TASK on r²SCAN geometries gives zinc-doped SiGe (F-43m) with a dopant concentration of 3.7×10²⁰ atoms/cm³ (1.56% of the germanium replaced) (ordered-alloy model without spin-orbit coupling, periodic arrangement of neutral dopant atoms, undoped bulk r2SCAN cell dimensions) (remark: not checked against measurements) a hole Fermi energy E_v − E_F of the undoped host at equal hole density in the rigid-band approximation of 0.329 eV and a DOS at the Fermi level in the rigid-band approximation (undoped host, same hole density) of 3.6e+21 per eV per cm³. rev-vdW-DF2 predicts that Mn2 on S-deficient monolayer MoS₂ (freestanding, one S vacancy per 16 top S sites) (most stable configuration found, no reaction with the surface) (remark: the same calculation in r2SCAN+rVV10 missed its lab check; each separated part has a vacancy of its own; the flat form isn't level) has an E_b/n relative to isolated adatoms (positive = attractive) of -0.88 eV and an E_detach (one atom to an isolated adatom) of -1.76 eV. PBEsol ΔSCF on r²SCAN+rVV10 geometries gives an O atom (in C3NiO3; bonded to C; O-C 1.14 Å) of the adsorbed product of the step Ni(CO)4 → Ni(CO)3* + CO* on bare Ir(111) (coverage 0.98 per nm²) (remark: not checked against measurements; the product may have lower forms; a charge-transfer final state, so the main line may lie higher) an O 1s BE shift (after adding the work function of the surface without adsorbates, reference: O attached to C in Ni(CO)₄ vapor) of -2.13 eV. r²SCAN molecular dynamics gives the P primary knock-on atom (PKA) in GaP in F4̄3m, #216 (PKA bonded to 4 Ga, 144-atom supercell, T = 0 K, recoil about 3° off [1̄1̄1̄] and 3° from the direction to a bonded neighbor, impact parameter 0.1 Å with the Ga atom 2.4 Å ahead, single trajectory at a PKA energy of 14.3 eV) (remark: the pseudopotentials are a few % off in the closest collision) a recoil atom displacement after 433.7 fs of 1.35 Å and a recoil atom displacement after 651.13 fs of 0.79 Å. rev-vdW-DF2 predicts that Cu(CH3N(CH3)CH2C(CH3)O) adsorbed on Al/Cu-terminated θ-CuAl2(101) has a d(C–O) in the adsorbate of 1.46 Å, a d(Cu–N) in the adsorbate of 2.09 Å and a longest C–N bond in the adsorbed species of 1.50 Å. HISS predicts that H interstitial in the interfacial region of amorphous SiO₂ on the (2̄01) surface of β-Ga₂O₃ (on the a-SiO₂ side, 1.5 Å from interface 2, bonds: 1 O at charge +1, 1 Ga at charge -1) (remark: one site in one model; the same calculation in HSE06 missed its lab check) has an ε(+1/-1) − E_VBM(β-Ga₂O₃) of 4.44 eV. PBE0-D3(BJ) on r²SCAN+rVV10 geometries predicts that the reaction Si-O + H2S → Si-SH + H-O of one molecule with one Si-O bond in fluorosilicate glass (SiOF) with 7% F (modelled as Si36F8O68) (at one 1.61 Å bond picked as typical, with the attacked Si bonded to 4 O, and the leaving O to 2 Si at an angle of 168° to the bond) (remark: the same calculation in r2SCAN+rVV10 missed its lab check on reaction energies; the glass is a bond-switching model) has a ΔE_rxn (vs. free molecule + empty glass, negative = favourable) of 0.93 eV. ωB97M-V/SMD//B3LYP-D4 with no outer waters gives the aqueous conversion of [As(C3H3O4)2(OH)4]⁻ (octahedral, singlet, ligand bound by 2 carboxyl O, protonated at carboxyl O ×2) to [As(C3H2O4)(C3H3O4)(OH)3]⁻ (octahedral, singlet, ligand bound by 3 carboxyl O, protonated at carboxyl O) (balanced by liquid water; ligand, in any protonation state: malonate) (remark: not checked against measurements) a ΔG°(25 °C) of -17.0 kJ mol⁻¹. r²SCAN gives BN in P6₃mc, #186 (wurtzite, (101̄0)[1̄21̄0] shear, all other stress components relaxed) a minimum eigenvalue of the acoustic tensor at 21% shear strain of 132.7 GPa. B3LYP-D4/C-PCM gives Si–C scission (cluster: Si(CH₃)(OH)₂-CH₃, model for: low-k OSG, etchant: aq. HF₂⁻) (3 additional explicit H₂O, etchant at 1 mol L⁻¹, associative reaction path) (remark: this method missed its lab check) a G(top) − G(bottom) at 25 °C for the two points that set the ωB97M-V barrier of 181.7 kJ mol⁻¹. r²SCAN predicts that Bi on Al's site in alpha-Al2O3 in R-3c (net spin 0 μB at charge +2 and 1 μB at charge +1) has a configuration-coordinate difference ΔQ between the q = +2 and q = +1 equilibrium geometries of 2.56 amu^½ Å and a maximum ionic displacement between the +2 and +1 charge states of 0.14 Å. PBEsol ΔSCF on r²SCAN+rVV10 geometries gives a Cl atom (in C2H7Cl2HfN2; bonded to Hf; accepting an H bond from O; one of 2 alike) of the adsorbed product of the step O-HfCl3* + Me2NNH2 → O-HfCl2(NHNMe2)* + HCl (earlier: HfCl4 binds at O-H and loses Cl as HCl) on OH-terminated α-cristobalite SiO₂(101) bearing 4.9 single Si–OH groups per square nanometer (coverage = 0.61/nm2) (remark: not checked against measurements; the product may have lower forms) a ΔBE(Cl 2p3/2) vs. Cl bonded to Hf in HfCl₄(g) of -1.52 eV. ωB97X-D3(BJ) predicts that the abstraction reaction ScBr₃ + CH₃ → ScBr₂ + CH₃Br in the gas phase has an activation entropy at 298 K and 1 bar relative to the separated reactants on the doublet surface of -120.5 J/(mol K) and a zero-point energy correction to the activation enthalpy from separated reactants (doublet pathway) of 12.0 kJ mol⁻¹. transition-state theory on HSE06-D3(BJ)//r²SCAN+rVV10 predicts that the reaction O-H* + O-AlMe(OiPr)* → (O)2Al(OiPr)* + CH4 (later ligand exchange; following O-H* + AlMe2(OiPr) → O-AlMe(OiPr)* + CH4; the grafted Al is bonded to one O and one OH of the surface) on hydroxylated monoclinic HfO2(-111), with 2.3 terminal OH and 2.3 bridging OH per nm² (1.31 nm² cell) (remark: r2SCAN+rVV10 missed its lab check on barriers) has a log10 k (k in s⁻¹) at 100 °C of -9.6, a log10 k (k in s⁻¹) at 200 °C of -4.8, a log10 k (k in s⁻¹) at 300 °C of -1.7 and a log10 k (k in s⁻¹) at 400 °C of 0.5. PBEsol gives the band of the symmetric N-C stretch of CH3 bonded to N (mixed with the rock of CH3 bonded to N; Si-N stretch of N bonded to two C and Si; one mode per cell) at the reacting site after the step SiMe3(NMe2) → SiMe3* + NMe2* on bare β-Si3N4(0001) (1.5 nm² cell) (remark: such values missed their lab check in r2SCAN+rVV10; the product may have lower forms) a harmonic vibrational wavenumber ν̃ of 996 cm⁻¹. optB88-vdW//rev-vdW-DF2 predicts that the cleavage of adsorbed CH₃CH(CH₃)OH to adsorbed CH₃CH(CH₃)O plus adsorbed H on Mo(110) precovered to 1.1 PhMe per nm² (slab area 1.75 × 10⁻¹⁴ cm² per cell) (remark: the same calculation in rev-vdW-DF2 missed its lab check on clean surfaces' barriers; the clean surface's cell may differ in width) has a change in transition-state energy from the clean surface, with both energies relative to the gas of 0.07 eV.